PbVO3 (Pnma) was studied in r²SCAN+U, where its mass density equals 8.59 g/cc and its decomposition energy (negative if stable) equals 70 meV per atom.
Mg<sub>5</sub>Ni<sub>2</sub>O<sub>8</sub> (P4<sub>2</sub>/mmc) was studied in r²SCAN+U, where its mass density equals 4.23 g/cc and its decomposition energy (negative if stable) equals -3 meV per atom.
LiI (P6<sub>3</sub>mc) was studied in GGA-PBE, where its mass density equals 3.33 g/cc and its atomisation energy per atom equals 2.70 eV per atom. Experiment gives LiI (Fm-3m) a density of 4.08 g/cm³ (theoretical density) and a cohesive energy of 536.62 kJ/mol, or 2.7808 eV per atom (298.15 K, atomisation enthalpy at 298 K).
Within r²SCAN, Ba<sub>3</sub>LaBi<sub>3</sub> (R3c) is found to have a mass density of 6.79 g/cc, a decomposition energy (negative if stable) of -30 meV per atom and an atomisation energy per atom of 3.66 eV per atom.
Within r²SCAN+rVV10, SrSnSe<sub>2</sub> (P2<sub>1</sub>/c) is found to have a mass density of 5.16 g/cc, a decomposition energy (negative if stable) of 9 meV per atom and an atomisation energy per atom of 4.13 eV per atom.
Tl<sub>2</sub>PtI<sub>2</sub>Cl<sub>4</sub> (I4/mmm) was studied in r²SCAN+rVV10, where its mass density equals 6.31 g/cc and its atomisation energy per atom equals 2.93 eV per atom.
ScSnB<sub>2</sub> (P3m1) was studied in r²SCAN, where its mass density equals 5.38 g/cc, its decomposition energy (negative if stable) equals 138 meV per atom, its atomisation energy per atom equals 5.46 eV per atom and its total density of states (TDOS) at E<sub>F</sub> equals 0.33 per eV per atom.
Within r²SCAN, Li<sub>2</sub>PtO<sub>3</sub> (C2/m) (spin-unpolarized) is found to have a mass density of 7.67 g/cc and an atomisation energy per atom of 4.39 eV per atom.